- orthorhombic Mg2NiCuGeP (space group #25), (111)-oriented surface, NSP calculation: DFT-PBEsol surface energy 1.1 J/m²
- NbV2O7 (space group Pa-3): DFT-r2SCAN (remark: the magnetic order is undecided) net magnetic moment 0.1 μB per atom
- zircon-type TaBO4, temperature: 300: DFT-HSE06 lattice thermal conductivity along c at 300 K by the Boltzmann equation in HSE06 55.80 W/(m K)
- PdUS2 (space group P21/c): DFT-r2SCAN lowest optical vibration 46 cm⁻¹
- thortveitite-type In2Ge2O7 (space group C2/m): G0W0 with spin-orbit coupling calculated band gap 4.8 eV [experiment: band gap = 4.43 eV]
- hexagonal Zr5Ge3 (space group #193): DFT-r2SCAN bulk modulus 129 GPa
- rhombohedral Sc2MgO (space group #166): DFT-r2SCAN volume 17 Å³ per atom
- LaRh3O6 (space group C2/m), temperature: 300, mass of: La, mass: 227.0: Boltzmann equation in r2SCAN, with La's mass set to 227 share of the lattice thermal conductivity that is tunnelling between modes at 300 K by the Boltzmann equation in r2SCAN, with one element's mass changed 1.59 %, share of the heat-carrying phonons' scattering that is by four-phonon collisions at 300 K by the Boltzmann equation in r2SCAN, with one element's mass changed 3.2 %, free path beyond which half of the heat is carried at 300 K by the Boltzmann equation in r2SCAN, with one element's mass changed 29.0 nm, lattice thermal conductivity along a at 300 K by the Boltzmann equation in r2SCAN, with one element's mass changed 31.23 W/(m K), lattice thermal conductivity along b at 300 K by the Boltzmann equation in r2SCAN, with one element's mass changed 21.91 W/(m K), lattice thermal conductivity along c at 300 K by the Boltzmann equation in r2SCAN, with one element's mass changed 8.53 W/(m K)